First-principles data

1. ordered Zr2In0.5Ga0.5 (C2/m, No. 12): r2SCAN meta-GGA formation energy from the elements -0.36 eV per atom
2. Rb2CaCl2Br2 (I4/mmm, No. 139): DFT (PBEsol) formation energy from the elements -2.13 eV per atom
3. D022 VNi3: N12 formation energy from the elements -0.22 eV per atom
4. GaAl5SbAs5 (Pmm2): PBEsol+D3(BJ) (remark: doubtful: it includes the strain energy of another functional's geometry) formation energy from the elements -0.28 eV per atom
5. InGa6P4As3 (R3m, No. 160): DFT (PBEsol) formation energy from the elements -0.33 eV per atom
6. CoNi5Te8 (F-43m, No. 216): mBEEF (remark: doubtful: it includes the strain energy of another functional's geometry) formation energy from the elements -0.24 eV per atom
7. ScTi2NiO6 (R3, No. 146): DFT (PBEsol) formation energy from the elements -2.75 eV per atom
8. BaCa2NP (P4/mmm): r2SCAN meta-GGA formation energy from the elements -1.01 eV per atom
9. ordered Cs0.5K2.5P (P3m1, No. 156): r2SCAN meta-GGA formation energy from the elements -0.33 eV per atom
10. Sc3Zn4Si2 (P-62m, No. 189): OFR2 formation energy from the elements -0.58 eV per atom
11. BeZnGe2N4 (Aem2, No. 39): DFT (PBEsol) (remark: doubtful: it relaxed to a cell whose proportions differ from the given one's by over 8%) formation energy from the elements -0.43 eV per atom
12. BaCaBiF (P4/nmm, No. 129): SOGGA formation energy from the elements -1.96 eV per atom
13. In2Al4Sb3As3 (P3m1): DFT (PBEsol) formation energy from the elements -0.16 eV per atom
14. ordered Zr0.8Ti0.2O (C2/m, No. 12): r2SCAN meta-GGA formation energy from the elements -2.73 eV per atom
15. Ag2CdSiSe2Te2 (Cm, No. 8): vdW-DF-cx (remark: doubtful: it includes the strain energy of another functional's geometry) formation energy from the elements -0.13 eV per atom
16. Y3RuZn3Ge2 (P-62m, No. 189): DFT (PBEsol) formation energy from the elements -0.62 eV per atom